When the thermal ALD cycle Co(acac)3 → SiH₄ → H₂ for CoSi₂ on the Si-terminated (111) face of CoSi₂ (doses: 10 Pa for 2 s then 100 Pa for 10 s then 100 Pa for 10 s, with 5 s purges, acac: acetylacetonate) is calculated with a mean-field microkinetic model on optB88-vdW//rev-vdW-DF2 (worse than guessing on published processes) (remark: this model missed its lab check; growth from the precursor alone may be false; the model has no sink for the precursor's carbon, so any that stays limits growth; no growth of CoSi2, with solid SiO2 favoured; that may be false, as this functional puts deposition too far uphill; not yet steady), the net Co gain per ALD cycle at a substrate temperature of 200 °C is 0.00 atoms/nm², the net Si gain per ALD cycle at a substrate temperature of 200 °C is 0.0087 atoms/nm², the net Co gain per ALD cycle at a substrate temperature of 300 °C is 0.0096 atoms/nm² and the net Si gain per ALD cycle at a substrate temperature of 300 °C is 0.019 atoms/nm².